LaAlH6 (space group R-3m) (+1% biaxial strain in the (0001) plane) was studied in rSCAN, where its computed bandgap equals 2.83 eV.